Calculated properties

With PBE+D3(BJ), we obtain for TiSSe (P-6m2, no. 187) an energy of formation of -1.1 eV per atom. With PBE, we obtain for ordered TiSi0.5Ge1.5 (P3m1, no. 156) an energy of formation of 0.5 eV per atom. Calculations on lithium bismuth chloride (LiBiCl4) (C2/m, no. 12) with PBE+D3(BJ) yield an energy of formation of -1.4 eV per atom. With MACE-MPA-0 (machine-learned potential), we obtain for Zr2FeCo3 (R-3m) an energy of formation of -0.3 eV per atom.